Calculations on triclinic Ir₄Pt₄Cu₅Ni (space group No. 1) with HSE06 (remark: doubtful: it includes the strain energy of another functional's geometry) yield a formation enthalpy of 0.04 eV/atom.
With r2SCAN, we obtain for the orthorhombic Sr₂CdSb₂(100) surface (space group No. 36) (d_slab = 4.7 Å) a surface energy γ of 0.70 J m⁻².
Calculations on a neutral Mn vacancy in MnRu2As (space group P4/mmm) (32-atom cell) with r2SCAN+rVV10 yield a DOS within ~0.4 eV of E_F of 0.542 states/eV per atom, a spin polarization ratio near the Fermi energy of 54.41 %, a net spin magnetisation per cell of 24.11 μB and a largest on-site spin moment of 3.610 μB.
Calculations on tetragonal Ca₄BiTe₂Br (space group No. 139) with HSE06 yield a calculated largest energy gap near the Fermi level of 1.822 eV and a calculated HOMO-LUMO gap of 1.822 eV.
Calculations on cubic ScIrPtZn (space group No. 216) with OFR2 yield a DOS within ~0.4 eV of E_F of 0.369 states/eV per atom.
With BEEF-vdW, we obtain for BaScAs (space group P4/nmm) a calculated electronic band gap of 0.00 eV.
With PBEsol, we obtain for the trigonal Ta₄W₂Mo₃(101̄0) surface (space group No. 164) (d_slab = 3.9 Å) an E_vac − E_F of 4.33 eV.
With rSCAN, we obtain for C substituting for N (site 3 of 3) in Sc3In2AlN6 (space group P-3m1) (1 in 18) a calculated largest energy gap near the Fermi level of 1.575 eV and a calculated HOMO-LUMO gap of 0.000 eV.
With B1WC, we obtain for a magnesium-for-zinc substitution (Mg_Zn) (site 2 of 4) in triclinic Hg₂Zn₄S₃Se₃ (space group No. 1) (1 in every 8 substituted) a calculated largest energy gap near the Fermi level of 1.409 eV and a calculated HOMO-LUMO gap of 1.409 eV.
Calculations on neutral hydrogen in an interstitial position (Hᵢ) in cubic La₃ScO (space group No. 221) (35-site supercell, all Δμ = 0 relative to the elemental phases) with r2SCAN-L (remark: doubtful: it includes the strain energy of another functional's geometry) yield an energy of formation of -0.74 eV.
With HSE06, we obtain for monoclinic BiSbGe₂O₇ (space group No. 5) a formation enthalpy of -1.49 eV/atom.
With vdW-DF-cx, we obtain for a slab cut parallel to the (010) plane of Li₂PbO₃ (thickness ~14 Å, Zr replacing the outermost Pb atoms) a calculated electronic band gap of 0.50 eV.
Calculations on tetragonal YPd₅Al₂ (space group No. 139) with r2SCAN yield an average volume per atom of 15.7 Å³ per atom.
With r2SCAN+D3(BJ), we obtain for cubic Mg₃InO (space group No. 221) a DOS within ~0.4 eV of E_F of 0.282 states/eV per atom.
Calculations on Zr9Mo3PdRh5 (space group P312) (far pair) with r2SCAN yield a minimum Pd–Pd separation of 7.362 angstrom.
Calculations on trigonal In₂Ga₂S₃Te (space group No. 156) with DSH yield a calculated largest energy gap near the Fermi level of 1.495 eV and a calculated HOMO-LUMO gap of 1.495 eV.
With r2SCAN, we obtain for a (100) film of BaMnCoP2 (about 8 Å thick, with Cu for the outermost Mn) (remark: doubtful) a DOS within ~0.2 eV of E_F of 0.439 states/eV per atom, a spin polarization ratio near the Fermi energy of -36.89 % and a largest on-site spin moment of 2.985 μB.
With HSE06, we obtain for the tetragonal NaAlSe₂(110) surface (space group No. 122) (d_slab = 9.4 Å) a calculated electronic band gap of 3.61 eV.
In the lab, undoped Gd2O3 (Ia-3) shows a band gap of 5.3 eV (approximate). Calculations on a molybdenum-for-gadolinium substitution (Mo_Gd) (site 2 of 2) in C-type Gd₂O₃ (1 in every 16 substituted) with HSE06 (remark: doubtful) yield a calculated largest energy gap near the Fermi level of 2.457 eV.
Calculations on a magnesium-for-palladium substitution (Mg_Pd) in orthorhombic Pd₂B (space group No. 58) (1 in every 16 substituted) with MS0 yield a DOS within ~0.4 eV of E_F of 0.244 states/eV per atom.
With PBEsol, we obtain for an aluminum-for-silicon substitution (Al_Si) (next to 2 C) in monoclinic SnSi₄C₂Ge₃ (space group No. 8) (1 in every 12 substituted) a DOS within ~0.4 eV of E_F of 0.155 states/eV per atom.
With HISS, we obtain for an indium-for-tantalum substitution (In_Ta) (site 1 of 2) in 4Hb-TaSe₂ (1 in every 16 substituted) (remark: doubtful: the cells may differ in a second way, such as a distortion that only some of them made, so their differences needn't come from the stated change) a DOS within ~0.4 eV of E_F of 0.352 states/eV per atom.
Calculations on neutral carbon in an interstitial position (Cᵢ) in delafossite PdCoO₂ (space group No. 166) (28-site supercell, all Δμ = 0 relative to the elemental phases) with r2SCAN yield an energy of formation of 3.75 eV.
Calculations on the hexagonal BaMg₃(0001) surface (space group No. 194) (d_slab = 8.0 Å) with PBEsol yield an E_vac − E_F of 2.64 eV.
With PBEsol, we obtain for the monoclinic PtPd₂Ag₆(100) surface (space group No. 12) (d_slab = 4.2 Å) an E_vac − E_F of 4.52 eV.
Calculations on a neutral tellurium vacancy (V_Te) in tetragonal YAsTe (space group No. 129) (48-site supercell, all Δμ = 0 relative to the elemental phases) with SevenNet-l3i5 (machine-learned potential) yield an energy of formation of 1.28 eV.
With PBEsol, we obtain for P substituting for O (site 2 of 3) in LaBiAl2O6 (space group Imm2) (4.17% P) a calculated largest energy gap near the Fermi level of 1.418 eV.
With LDA, we obtain for a two-dimensional crystal of monoclinic HfTiSSe₃ (space group No. 6) (1 layer thick) (remark: doubtful: it includes the strain energy of another functional's geometry) a formation enthalpy of -1.23 eV/atom.
With PET-OMAD-S (machine-learned potential), we obtain for a neutral Ga vacancy (5-fold site) in Ca2Rh4InGa3 (space group P-4m2) (30-atom cell, from the pure elements) an energy of formation of 2.48 eV.
Calculations on Cl substituting for S (site 2 of 3) in Ag2BiInS4 (space group Pmn21) (6.25% Cl) with r2SCAN yield an average distance from the impurity site to the 4 nearest atoms of 2.862 angstrom and a change in average atomic volume of 0.060 %.
Calculations on tetragonal PtIn₄Ga (space group No. 123) with HISS yield an average volume per atom of 22.7 Å³ per atom.
With HSE12, we obtain for the orthorhombic ScCuSnS₃(110) surface (space group No. 36) (d_slab = 3.6 Å) a calculated electronic band gap of 2.95 eV.